Relaxed structures from a DFT study of Ti on W's site in free-standing monolayer 2H-WTe2

They can include metastable forms and reference structures, such as a clean host or a free molecule. Learned potentials proposed many of the starting structures, and made any amorphous part.

A slab (Te72TiW35, charge +1, net moment 3 μB), relaxed in rev-vdW-DF2:
108
Lattice="21.2486 0 0 -10.6243 18.4018 0 0 0 20" pbc="T T F"
Te 3.535 2.039 8.187
Te 7.084 2.043 8.191
Te 10.625 2.046 8.172
Te 14.166 2.043 8.188
Te 17.716 2.042 8.184
Te 0.002 2.093 8.211
Te -1.776 5.146 8.157
Te 1.778 5.146 8.157
Te 5.312 5.114 8.189
Te 8.853 5.111 8.185
Te 12.395 5.111 8.185
Te 15.938 5.114 8.188
Te -3.546 8.186 8.182
Te 0 8.185 8.197
Te 3.546 8.185 8.184
Te 7.084 8.177 8.173
Te 10.624 8.179 8.185
Te 14.163 8.177 8.173
Te -5.308 11.238 8.183
Te -1.766 11.248 8.175
Te 1.766 11.248 8.173
Te 5.307 11.238 8.182
Te 8.851 11.246 8.189
Te 12.398 11.245 8.188
Te -7.055 14.289 8.156
Te -3.536 14.31 8.197
Te 0 14.307 8.173
Te 3.535 14.309 8.196
Te 7.056 14.29 8.155
Te 10.626 14.321 8.185
Te -8.811 17.355 8.21
Te -5.278 17.368 8.159
Te -1.762 17.379 8.184
Te 1.763 17.379 8.182
Te 5.281 17.369 8.156
Te 8.817 17.358 8.21
Ti 0.004 0 10.002
W 10.626 0.013 10
W -1.804 3.149 10.001
W 5.302 3.063 10.002
W 8.864 3.062 10
W 12.387 3.061 9.999
W 15.947 3.062 9.999
W 1.807 3.15 10.002
W -3.531 6.142 10
W 0.001 6.118 10.001
W 3.532 6.14 10.001
W 7.083 6.144 10
W 10.624 6.134 10
W 14.165 6.143 9.999
W -1.78 9.215 10
W 1.779 9.217 10
W 5.324 9.196 10
W 8.844 9.196 10
W 12.403 9.196 9.999
W 15.925 9.194 9.999
W -7.072 12.272 10
W -3.533 12.252 10
W 0.001 12.268 10
W 3.532 12.251 10
W 7.07 12.274 9.999
W 10.625 12.278 9.999
W -8.797 15.265 10
W -5.326 15.343 10.001
W -1.752 15.335 10.001
W 1.751 15.335 10
W 5.327 15.343 9.998
W 8.8 15.266 9.999
W -6.994 18.39 10.002
W -3.539 18.389 10.001
W 3.542 18.39 9.999
W 6.999 18.392 9.999
Te 3.535 2.04 11.817
Te 7.085 2.043 11.812
Te 10.625 2.046 11.828
Te 14.165 2.043 11.81
Te 17.716 2.041 11.816
Te 0.001 2.093 11.79
Te -1.777 5.147 11.844
Te 1.778 5.147 11.845
Te 5.312 5.114 11.813
Te 8.854 5.112 11.815
Te 12.395 5.111 11.814
Te 15.938 5.114 11.81
Te -3.546 8.186 11.818
Te 0 8.185 11.804
Te 3.546 8.186 11.817
Te 7.084 8.178 11.827
Te 10.624 8.179 11.814
Te 14.163 8.177 11.826
Te -5.308 11.237 11.817
Te -1.766 11.248 11.825
Te 1.766 11.248 11.827
Te 5.308 11.239 11.817
Te 8.851 11.246 11.81
Te 12.397 11.245 11.811
Te -7.056 14.288 11.845
Te -3.535 14.309 11.804
Te 0 14.307 11.827
Te 3.537 14.31 11.802
Te 7.057 14.29 11.842
Te 10.624 14.322 11.813
Te -8.811 17.354 11.793
Te -5.277 17.367 11.845
Te -1.761 17.379 11.818
Te 1.764 17.379 11.817
Te 5.281 17.368 11.842
Te 8.815 17.356 11.79

A slab (Te72TiW35, net moment 2 μB), relaxed in rev-vdW-DF2:
108
Lattice="21.2486 0 0 -10.6243 18.4018 0 0 0 20" pbc="T T F"
Te 3.537 2.042 8.198
Te 7.085 2.04 8.188
Te 10.625 2.044 8.178
Te 14.165 2.041 8.187
Te 17.714 2.042 8.199
Te 0.001 2.07 8.188
Te -1.771 5.133 8.162
Te 1.773 5.132 8.162
Te 5.31 5.115 8.187
Te 8.853 5.111 8.188
Te 12.397 5.111 8.188
Te 15.94 5.115 8.188
Te -3.542 8.184 8.185
Te 0.001 8.181 8.196
Te 3.543 8.184 8.185
Te 7.083 8.179 8.178
Te 10.625 8.181 8.188
Te 14.166 8.179 8.178
Te -5.308 11.243 8.185
Te -1.766 11.248 8.177
Te 1.767 11.248 8.177
Te 5.309 11.243 8.185
Te 8.85 11.247 8.187
Te 12.4 11.247 8.188
Te -7.065 14.301 8.161
Te -3.54 14.312 8.196
Te 0 14.308 8.176
Te 3.54 14.312 8.195
Te 7.065 14.301 8.161
Te 10.625 14.32 8.199
Te -8.832 17.368 8.189
Te -5.294 17.371 8.162
Te -1.766 17.378 8.185
Te 1.766 17.378 8.185
Te 5.294 17.371 8.162
Te 8.833 17.368 8.191
Ti 0.004 0.003 10.001
W 10.624 0.007 10
W -1.783 3.131 10
W 1.785 3.131 10
W 5.317 3.07 10
W 8.86 3.061 10
W 12.39 3.061 10
W 15.933 3.069 10
W -3.529 6.14 10
W 0.001 6.119 10
W 3.53 6.139 10
W 7.081 6.142 10
W 10.625 6.134 10
W 14.168 6.142 10
W -1.776 9.215 10
W 1.778 9.215 10
W 5.318 9.198 10
W 8.846 9.2 10
W 12.404 9.199 10
W 15.931 9.198 10
W -7.072 12.277 10
W -3.533 12.256 10
W 0 12.268 10
W 3.533 12.256 10
W 7.073 12.276 10
W 10.624 12.263 10
W -8.803 15.292 10
W -5.326 15.343 10
W -1.755 15.333 10
W 1.756 15.333 10
W 5.325 15.342 10
W 8.804 15.292 9.999
W -7.021 18.383 10
W -3.543 18.389 10
W 3.543 18.389 10
W 7.021 18.382 10
Te 3.537 2.042 11.802
Te 7.085 2.04 11.813
Te 10.625 2.044 11.822
Te 14.165 2.04 11.813
Te 17.714 2.042 11.802
Te 0.001 2.07 11.812
Te -1.771 5.133 11.839
Te 1.773 5.132 11.838
Te 5.31 5.115 11.813
Te 8.853 5.111 11.812
Te 12.397 5.111 11.813
Te 15.94 5.115 11.812
Te -3.542 8.184 11.815
Te 0.001 8.181 11.804
Te 3.543 8.184 11.815
Te 7.083 8.179 11.822
Te 10.625 8.181 11.813
Te 14.167 8.179 11.822
Te -5.308 11.243 11.815
Te -1.766 11.248 11.823
Te 1.767 11.248 11.824
Te 5.309 11.243 11.815
Te 8.85 11.247 11.813
Te 12.4 11.247 11.812
Te -7.065 14.301 11.839
Te -3.54 14.312 11.804
Te 0 14.308 11.824
Te 3.54 14.312 11.805
Te 7.066 14.301 11.838
Te 10.624 14.32 11.8
Te -8.833 17.368 11.811
Te -5.294 17.371 11.839
Te -1.766 17.378 11.815
Te 1.766 17.378 11.815
Te 5.294 17.371 11.838
Te 8.833 17.368 11.809

A slab (Te72TiW35, charge -1, net moment 1 μB), relaxed in rev-vdW-DF2:
108
Lattice="21.2486 0 0 -10.6243 18.4018 0 0 0 20" pbc="T T F"
Te -1.771 5.144 8.142
Te 5.284 17.364 8.144
Te 3.543 2.042 8.176
Te 7.084 2.042 8.189
Te 10.624 2.043 8.182
Te 14.171 2.038 8.183
Te 17.732 2.031 8.23
Te 0.005 2.069 8.198
Te 1.769 5.125 8.186
Te 5.307 5.111 8.193
Te 8.853 5.111 8.183
Te 12.399 5.109 8.196
Te 15.945 5.111 8.184
Te -3.542 8.182 8.195
Te 0.003 8.184 8.191
Te 3.542 8.186 8.175
Te 7.081 8.18 8.189
Te 10.624 8.179 8.183
Te 14.166 8.18 8.181
Te -5.308 11.247 8.181
Te -1.77 11.25 8.178
Te 1.767 11.248 8.187
Te 5.306 11.242 8.177
Te 12.398 11.245 8.189
Te 8.852 11.25 8.193
Te -7.082 14.309 8.186
Te -3.54 14.312 8.188
Te -0.003 14.31 8.179
Te 3.539 14.308 8.191
Te 7.071 14.307 8.187
Te 10.628 14.311 8.176
Te -8.844 17.374 8.175
Te -5.309 17.381 8.186
Te -1.77 17.375 8.18
Te 1.767 17.378 8.195
Te 8.836 17.364 8.199
W 3.559 0.011 10.001
W 10.614 0.003 9.999
W 1.814 3.095 10
W 5.308 3.057 10
W 8.859 3.07 9.999
W 12.397 3.051 10
W 15.925 3.073 10
W -1.751 3.174 10.001
W -3.523 6.125 10
W -0.025 6.131 10
W 7.086 6.133 9.999
W 10.619 6.136 10
W 14.179 6.141 10
W 3.536 6.16 10
W -1.768 9.217 9.999
W 1.781 9.204 9.999
W 5.304 9.206 10
W 8.856 9.199 10
W 12.396 9.194 10
W 15.928 9.208 10
W -7.071 12.261 10
W -3.537 12.262 9.999
W -0.007 12.272 9.999
W 3.543 12.259 10
W 7.06 12.26 10
W 10.63 12.276 10.001
W -5.309 15.333 10
W -1.764 15.334 9.999
W 1.76 15.324 10
W 8.852 15.284 10.001
W 12.394 15.314 10.001
W 5.301 15.357 10
W 7.001 18.332 10.001
Ti -10.599 18.388 10.002
W -3.529 18.394 10
W 3.557 18.391 10
Te 3.543 2.043 11.824
Te 7.085 2.043 11.81
Te 10.623 2.043 11.817
Te 14.17 2.038 11.817
Te 17.732 2.032 11.772
Te 0.005 2.07 11.803
Te 1.769 5.126 11.814
Te 5.307 5.111 11.806
Te 8.853 5.111 11.816
Te 12.399 5.109 11.804
Te 15.945 5.111 11.816
Te -3.542 8.183 11.804
Te 0.003 8.184 11.808
Te 3.542 8.186 11.824
Te 7.081 8.18 11.811
Te 10.624 8.178 11.816
Te 14.166 8.179 11.818
Te -5.308 11.247 11.819
Te -1.77 11.25 11.821
Te 1.767 11.248 11.813
Te 5.306 11.242 11.823
Te 8.851 11.25 11.808
Te 12.398 11.244 11.811
Te -7.082 14.308 11.815
Te -3.54 14.312 11.812
Te -0.003 14.31 11.82
Te 3.538 14.308 11.809
Te 7.071 14.307 11.814
Te 10.627 14.311 11.825
Te -8.843 17.373 11.827
Te -5.308 17.38 11.814
Te -1.77 17.375 11.819
Te 1.767 17.378 11.805
Te 8.835 17.363 11.803
Te -1.771 5.145 11.858
Te 5.284 17.364 11.857

A slab (Te72TiW35, charge -2), relaxed in rev-vdW-DF2:
108
Lattice="21.2486 0 0 -10.6243 18.4018 0 0 0 20" pbc="T T F"
Te 3.532 2.038 8.194
Te 7.08 2.038 8.191
Te 10.626 2.04 8.189
Te 14.172 2.036 8.192
Te 17.72 2.036 8.194
Te 0.003 2.064 8.19
Te -1.768 5.126 8.174
Te 1.771 5.127 8.173
Te 5.306 5.111 8.192
Te 8.853 5.11 8.19
Te 12.4 5.109 8.189
Te 15.946 5.109 8.192
Te -3.539 8.184 8.184
Te 0 8.183 8.192
Te 3.539 8.184 8.186
Te 7.08 8.18 8.189
Te 10.625 8.181 8.19
Te 14.17 8.18 8.188
Te -5.307 11.245 8.184
Te -1.769 11.247 8.185
Te 1.766 11.247 8.185
Te 5.304 11.244 8.186
Te 8.849 11.252 8.192
Te 12.397 11.253 8.191
Te -7.07 14.306 8.173
Te -3.539 14.31 8.192
Te -0.002 14.308 8.186
Te 3.535 14.308 8.193
Te 7.067 14.304 8.174
Te 10.623 14.325 8.194
Te -8.835 17.369 8.189
Te -5.299 17.372 8.174
Te -1.767 17.374 8.185
Te 1.767 17.373 8.185
Te 5.3 17.369 8.175
Te 8.837 17.368 8.192
Ti 0.003 -0.001 9.999
W -1.783 3.114 9.999
W 1.786 3.117 9.999
W 5.31 3.064 10
W 8.856 3.063 10.001
W 12.397 3.062 10.001
W 15.944 3.062 10
W -3.529 6.149 10
W 0.002 6.137 10
W 3.531 6.148 10.001
W 7.082 6.136 10.001
W 10.627 6.133 10.001
W 14.17 6.135 10
W -5.306 9.204 10
W -1.774 9.21 10.001
W 1.773 9.21 10.002
W 5.307 9.203 10.002
W 8.851 9.202 10.001
W 12.399 9.202 10
W -7.066 12.27 10
W -3.536 12.262 10.001
W -0.001 12.267 10.003
W 3.532 12.259 10.003
W 7.063 12.268 10.001
W 10.623 12.273 10
W -8.818 15.299 9.999
W -5.31 15.333 10
W -1.763 15.332 10.002
W 1.76 15.331 10.003
W 5.307 15.331 10.001
W 8.816 15.297 9.999
W -7.033 18.389 9.999
W -3.532 18.386 10.001
W 0.001 18.394 10.002
W 3.534 18.382 10.001
W 7.035 18.388 10
Te 3.531 2.038 11.804
Te 7.079 2.038 11.81
Te 10.626 2.04 11.813
Te 14.173 2.037 11.809
Te 17.722 2.036 11.805
Te 0.002 2.064 11.807
Te -1.768 5.124 11.826
Te 1.771 5.125 11.827
Te 5.306 5.11 11.81
Te 8.853 5.11 11.812
Te 12.4 5.109 11.812
Te 15.947 5.109 11.808
Te -3.539 8.183 11.817
Te -0.001 8.181 11.81
Te 3.539 8.183 11.818
Te 7.081 8.18 11.814
Te 10.626 8.181 11.811
Te 14.17 8.18 11.812
Te -5.308 11.245 11.816
Te -1.77 11.247 11.819
Te 1.766 11.246 11.821
Te 5.305 11.244 11.819
Te 8.85 11.252 11.81
Te 12.397 11.253 11.809
Te -7.072 14.307 11.826
Te -3.54 14.311 11.811
Te -0.002 14.308 11.82
Te 3.537 14.309 11.812
Te 7.07 14.305 11.827
Te 10.623 14.327 11.803
Te -8.835 17.369 11.809
Te -5.3 17.372 11.826
Te -1.768 17.375 11.818
Te 1.768 17.374 11.819
Te 5.302 17.37 11.827
Te 8.838 17.369 11.807
